We ran r2SCAN+rVV10//rev-vdW-DF2 on the reaction Ru(CH3)Cp(CO)2* + O* → Ru(cyclo[CCHCHCHCH])(CH3)(CO)2* + OH* on Ru(0001) (remark: the same calculation in rev-vdW-DF2 missed its lab check) and found that its E_a relative to separately adsorbed reactants is 1.27 eV.
We ran rev-vdW-DF2 on the reaction Ir(CH2CHCH2)2* + H* → Ir(CH2CHCH2)* + CH3CHCH2* on the Ir(211) surface (remark: this method missed its lab check) and found that its E_a relative to separately adsorbed reactants is 1.15 eV.
We ran RPBE//rev-vdW-DF2 on the reaction CHCHCH* + O* → CHCHC* + OH* on the Rh(211) surface and found that its E_a relative to separately adsorbed reactants is 1.21 eV.
We ran optB88-vdW//rev-vdW-DF2 on the reaction H2* + F* → HF* + H* on Mo(321) (remark: the same calculation in rev-vdW-DF2 missed its lab check) and found that its E_a relative to separately adsorbed reactants is 1.42 eV.
When the reaction H2O* + O* → 2 OH* on Al/Rh-terminated RhAl(110) is calculated with r2SCAN+rVV10//rev-vdW-DF2 (remark: the same calculation in rev-vdW-DF2 missed its lab check), the E_a relative to separately adsorbed reactants is 0.34 eV.
When the reaction Ni(dmap)* + O* → Ni(CH3N(CH3)CH2C(CH3)O)* + OH* on Ni(111) (dmap: 1-dimethylamino-2-propoxide) is calculated with RPBE//rev-vdW-DF2, the E_a relative to separately adsorbed reactants is 1.27 eV.
We ran RPBE//rev-vdW-DF2 on *MoCl4 + *H → *MoCl3 + *HCl on MoSi2(10-11) (hexagonal, Si-terminated) (remark: the surface itself rearranges; the saddle is only one stage's, and another may be higher; DFT didn't follow the whole path) and found that its E_a relative to separately adsorbed reactants is 1.13 eV.
We ran r2SCAN+rVV10//rev-vdW-DF2 on the reaction Si2H6* + Br* → SiH3SiH2* + HBr* on Si-terminated C54-TiSi2(111) precovered with 8.8 Br per nm² (1.36 nm² cell) (remark: the same calculation in rev-vdW-DF2 missed its lab check on clean surfaces' barriers; the surface itself rearranges; the layer has a lower arrangement that the search missed; the barrier may be too high, as the path starts above the reactants' lowest state; the layer rearranges into a lower form than its reference; the search may have missed a lower arrangement of the layer; may include a further rebuilding of the surface; the layer is metastable) and found that its E_a relative to separately adsorbed reactants is 2.16 eV.
When the reaction Mo(N(CH3)2)2* + H* → Mo(N(CH3)2)* + HN(CH3)2* on Si-terminated Mo5Si3(110) is calculated with r2SCAN+rVV10//rev-vdW-DF2 (remark: the same calculation in rev-vdW-DF2 missed its lab check; the saddle is only one stage's, and another may be higher; DFT didn't follow the whole path), the E_a relative to separately adsorbed reactants is 1.17 eV.